DFT results

Compound & System & Method & Remark & Result \\
\hline
substitutional Ni on Si sites at the WSi$_2$(110)/TiN(111) interface (tetragonal WSi$_2$, Ti-terminated TiN) & one solute atom per 0.71 nm², matched at 4:9 surface cells, rotated by 0.2°, TiN strained by 1.2% and 0.4% & r²SCAN & not checked against measurements; an idealized interface, with no sites tried inside the TiN & segregation energy at the most stable site, relative to a substitutional site in bulk WSi$_2$ (negative = favorable segregation) -0.42 eV \\
Mo on the W site at the (114)[1$\bar{1}$0] symmetric tilt grain boundary in C11b WSi$_2$ & substituting on the most compressed W site, one solute atom per 0.82 nm² & r²SCAN & not checked against measurements & solute binding energy relative to a substitutional site in bulk WSi$_2$, negative if bound -0.01 eV \\
S occupying Si sites at the coincidence-lattice interface of tetragonal WSi$_2$(110) against Ta-terminated TaN(0001) (WC structure) & one solute atom per 0.71 nm², matched at 4:9 surface cells, rotated by 0.2°, TaN strained by 3.1% and 2.3% & RPBE & not checked against measurements; an idealized interface, with no sites tried inside the TaN & segregation energy at the most stable site, relative to a substitutional site in bulk WSi$_2$ (negative = favorable segregation) -1.20 eV \\